{"formula": "tetragonal LaCoIn₅", "sg": "P4/mmm, #123", "xc": "r2SCAN", "1D u_rms(La) at 0 K [angstrom]": 0.034, "1D u_rms(Co) at 0 K [angstrom]": 0.045, "1D u_rms(In) at 0 K [angstrom]": 0.042}
{"formula": "tetragonal BaSrTe₄", "sg": "P4/nbm, #125", "xc": "r²SCAN+rVV10", "1D u_rms(Ba) at 0 K [angstrom]": 0.042, "1D u_rms(Sr) at 0 K [angstrom]": 0.047, "1D u_rms(Te) at 0 K [angstrom]": 0.043}
{"formula": "tetragonal Cd₄TeSe₂S", "sg": "I4̄2m, #121", "xc": "r²SCAN+rVV10", "1D u_rms(Cd) at 0 K [angstrom]": 0.048, "1D u_rms(Te) at 0 K [angstrom]": 0.042, "1D u_rms(Se) at 0 K [angstrom]": 0.046, "1D u_rms(S) at 0 K [angstrom]": 0.054}
{"formula": "trigonal Ba₂CaO₃", "sg": "P3̄m1, #164", "xc": "r2SCAN", "1D u_rms(Ba) at 0 K [angstrom]": 0.038, "1D u_rms(Ca) at 0 K [angstrom]": 0.053, "1D u_rms(O) at 0 K [angstrom]": 0.068}